Computed values

Task: estimate the DFT (r2SCAN) result for Cs₂CdCr₄O₁₄·2H₂O (#2).
Answer: single-crystal elastic constant C45 0.8 GPa, single-crystal elastic constant C46 -1.7 GPa and single-crystal elastic constant C56 -0.3 GPa

Q: What does r²SCAN+rVV10 give for Ba1 In1 P1 Ru1 (#129)?
A: The distance between the nearest ruthenium and phosphorus atoms is 2.34 angstrom, the nearest-neighbour spacing d(In–In) is 2.89 angstrom and the distance between the nearest barium and phosphorus atoms is 3.35 angstrom.

Q: What does r²SCAN shifted to the HSE06 gap give for Li2ScInS4 (P2/m)?
A: The calculated onset–gap separation (E_onset − E_gap) is 0.60 eV, the direct absorption onset at α = 10 μm⁻¹ is 3.25 eV, the direct contribution to the absorption coefficient at 589 nm is 0.00 per μm and the photovoltaic efficiency limit of a 0.5 μm film from direct optical transitions is 5.4 %.

Task: estimate the r²SCAN+U result for As4 Fe3 O16 Zn3 (#14).
Answer: number of 4p electrons per arsenic atom in filled states 1.2, centroid of the occupied As 4p PDOS (E_VBM = 0) -6.36 eV, number of 2p electrons per oxygen atom in filled states 5.1 and centroid of the occupied O 2p PDOS (E_VBM = 0) -4.26 eV

Task: estimate the r²SCAN+rVV10 result for Bi1 Eu1 Sb1 (#63).
Answer: mean atoms-in-molecules (AIM) charge on Eu 1.28 e, mean atoms-in-molecules (AIM) charge on Bi -0.48 e and mean atoms-in-molecules (AIM) charge on Sb -0.80 e

Task: estimate the r²SCAN+U+rVV10 result for Br6 Cs2 Cu2 Rb1 (#2).
Answer: distance between the nearest copper and bromine atoms 2.38 angstrom, distance between the nearest rubidium and bromine atoms 3.31 angstrom and distance between the nearest cesium and bromine atoms 3.58 angstrom

Task: estimate the r²SCAN+rVV10 result for K2AuTaS4 (Fddd).
Answer: distance between the nearest tantalum and sulfur atoms 2.29 angstrom, distance between the nearest gold and sulfur atoms 2.52 angstrom and distance between the nearest potassium and sulfur atoms 3.31 angstrom

Q: What does DFT (r2SCAN) give for Fe2 Rh5 W1 (#139)?
A: The distance between the nearest iron and rhodium atoms is 2.58 angstrom, the nearest-neighbour spacing d(Rh–Rh) is 2.69 angstrom and the distance between the nearest tungsten and rhodium atoms is 2.69 angstrom.